With r²SCAN, we obtain for Si dangling bond with mixed Ge/O/Si backbonding near the interface of a HfO<sub>2</sub>/SiO<sub>2</sub> stack on Si<sub>0.75</sub>Ge<sub>0.25</sub>(001) pseudomorphic to Si (0.6 Å into the Si0.75Ge0.25 from interface 1, the upper (001) face of Si0.75Ge0.25 against SiO2, total charge +1, reaction: Si-H + H on an anion → bare Si + H2) (remark: one path at one site in one model; the reactants have a lower arrangement; the same calculation in HSE06 missed its lab check) an energy of the reaction's starting state measured from an isolated uncharged dangling bond, H<sub>2</sub> in vacuum and a hole at the Si<sub>0.75</sub>Ge<sub>0.25</sub> valence-band top of 0.16 eV.
With HISS, we obtain for a Si dangling bond (backed by two Si and one Ge, a centre of the Pb family) near the interface of SiO<sub>2</sub> on Si<sub>0.75</sub>Ge<sub>0.25</sub>(001) strained to the silicon lattice (0.9 Å into the Si0.75Ge0.25 from interface 1, total charge +1, reaction: Si-H + H on an anion → bare Si + H2) (remark: one path at one site in one model; an end point may not be fully relaxed; the reactants have a lower arrangement; the same calculation in HSE06 missed its lab check) an energy of the reaction's starting state measured from an isolated uncharged dangling bond, H<sub>2</sub> in vacuum and a hole at the Si<sub>0.75</sub>Ge<sub>0.25</sub> valence-band top of -0.48 eV.